DFT results

Within r2SCAN, the 12 O atoms (those within 4 Å of the defect) at interstitial H (charge -1; as H on metal; nearest metals Zn at 1.7 Å, In at 1.9 Å, Zn at 2.9 Å, Zn at 3.3 Å and Zn at 3.4 Å) in amorphous In-Zn oxide (In:Zn = 1:1) (remark: not checked against measurements; a learned potential made the glass; usually not the lowest form at this charge; includes a lasting rearrangement of the glass; without the cell's charged background, about 0.2 eV higher per unit of positive charge) is found to have a mean initial-state ΔEB(O 1s) relative to the same atoms with no defect of 0.11 eV. The 14 O atoms (those within 4 Å of the defect) at an O vacancy (charge 0; the missing O was bonded to 3 In and 1 Ga; nearest metals Ga at 1.6 Å, In at 1.8 Å, In at 2.6 Å, In at 2.7 Å and Ga at 3.2 Å) in amorphous In-Ga-Zn oxide (In:Ga:Zn = 1:4:1) was studied in r2SCAN (remark: not checked against measurements; a learned potential made the glass), where its mean initial-state ΔEB(O 1s) relative to the same atoms with no defect equals 0.10 eV. The 11 non-hydroxyl O atoms (those within 4 Å of the defect) at interstitial H (charge +1; as a hydroxyl; nearest metals Zn at 2.3 Å, Ga at 2.5 Å, Ga at 2.6 Å, Zn at 2.7 Å and Ga at 3.1 Å) in amorphous InGaZnO_x (In/Ga/Zn molar ratio 1/3/6) was studied in r2SCAN (remark: not checked against measurements; a learned potential made the glass; without the cell's charged background, about 0.2 eV higher per unit of positive charge), where its mean initial-state ΔEB(O 1s) relative to the same atoms with no defect equals 0.18 eV. The 12 non-hydroxyl O atoms (those within 4 Å of the defect) at interstitial H (charge -1; as a hydroxyl; nearest metals In at 2.4 Å, In at 2.7 Å, In at 2.8 Å, In at 2.8 Å and Zn at 3.2 Å) in In-Zn-O in the amorphous phase (In:Zn at. ratio 5:1) was studied in r2SCAN (remark: not checked against measurements; a learned potential made the glass; it may ionize in a larger cell; metals trap two of the electrons, and in HSE06 such forms are almost never as stable as charge +1; includes a lasting rearrangement of the glass; without the cell's charged background, about 0.2 eV higher per unit of positive charge), where its mean initial-state ΔEB(O 1s) relative to the same atoms with no defect equals 0.02 eV.